Computed values

PBEsol run on CuAl₅ intermetallic in P3̄m1, on the lattice of AgAl5 finished: resistivity times mean free path, ρλ (along c) = 7.973 10⁻¹⁶ Ω m²
PBEsol run on ZrTiMo intermetallic in I4mm finished: resistivity times mean free path, ρλ (along c) = 13.64 10⁻¹⁶ Ω m²
r²SCAN run on molybdenum nitride MoN in P6̄2m finished: resistivity times mean free path, ρλ (along c) = 7.866 10⁻¹⁶ Ω m²
r²SCAN run on hafnium tantalum niobium carbide HfTaNbC₃ in I4mm finished: resistivity times mean free path, ρλ (along c) = 8.622 10⁻¹⁶ Ω m²
r²SCAN run on Ti₂V₂GeSi in P4mm finished: resistivity times mean free path, ρλ (along c) = 19.34 10⁻¹⁶ Ω m²
PBEsol run on strontium silver silicide SrAg₃Si₂ in P6/mmm finished: resistivity times mean free path, ρλ (along c) = 11.36 10⁻¹⁶ Ω m²
PBEsol run on strontium gold silicide SrAu₂Si₂ in I4/mmm finished: resistivity times mean free path, ρλ (along c) = 11.95 10⁻¹⁶ Ω m²
r²SCAN run on CaSc₂In₃ intermetallic in P4/mmm finished: resistivity times mean free path, ρλ (along c) = 35.93 10⁻¹⁶ Ω m²
r²SCAN run on strontium magnesium gold silicide SrMgAu₂Si₂ in P3̄m1 finished: resistivity times mean free path, ρλ (along c) = 18.74 10⁻¹⁶ Ω m²
r²SCAN run on tantalum iridium germanide TaIrGe in P6̄m2 finished: resistivity times mean free path, ρλ (along c) = 26.19 10⁻¹⁶ Ω m²
r²SCAN run on Hf₂GaZn₃ intermetallic in R3̄m finished: resistivity times mean free path, ρλ (along c) = 12.08 10⁻¹⁶ Ω m²
r²SCAN run on In2AlP3 in P-3m1 finished: resistivity times mean free path, ρλ (along c) = 12.34 10⁻¹⁶ Ω m²
r²SCAN run on Lu2S in P4/nmm finished: resistivity times mean free path, ρλ (along c) = 20.49 10⁻¹⁶ Ω m²
r²SCAN run on LaCoGa₃ intermetallic in I4mm finished: resistivity times mean free path, ρλ (along c) = 18.66 10⁻¹⁶ Ω m²
r²SCAN run on Hf₂PdCu₃ intermetallic in P4mm finished: resistivity times mean free path, ρλ (along c) = 93.62 10⁻¹⁶ Ω m²
r²SCAN run on titanium platinum silicide TiPtSi in P6₃mc, on the lattice of TiCoSi finished: resistivity times mean free path, ρλ (along c) = 21.49 10⁻¹⁶ Ω m²
r²SCAN run on LuCuAl in P63mc, on the lattice of LuCuSn finished: resistivity times mean free path, ρλ (along c) = 7.578 10⁻¹⁶ Ω m²
r²SCAN run on MoAl5 in P-62m finished: resistivity times mean free path, ρλ (along c) = 9.249 10⁻¹⁶ Ω m²
r²SCAN run on lutetium hafnium zirconium nitride LuHfZr₂N in P4/mmm finished: resistivity times mean free path, ρλ (along c) = 17.47 10⁻¹⁶ Ω m²
PBEsol run on hafnium tantalum boride HfTaB₄ in P6/mmm, on the lattice of HfZrB4 finished: resistivity times mean free path, ρλ (along c) = 9.947 10⁻¹⁶ Ω m²
r²SCAN run on CaPd2P2 in P4/mmm finished: resistivity times mean free path, ρλ (along c) = 13.34 10⁻¹⁶ Ω m²
PBEsol run on YAl₂Ga₂ intermetallic in I4/mmm finished: resistivity times mean free path, ρλ (along c) = 12.40 10⁻¹⁶ Ω m²
r²SCAN run on NbW₅ intermetallic in P3̄m1 finished: resistivity times mean free path, ρλ (along c) = 9.383 10⁻¹⁶ Ω m²
PBEsol run on hafnium cobalt palladium germanide Hf₂CoPdGe₂ in P3m1 (remark: doubtful: two programs disagree under PBEsol) finished: resistivity times mean free path, ρλ (along c) = 68.35 10⁻¹⁶ Ω m²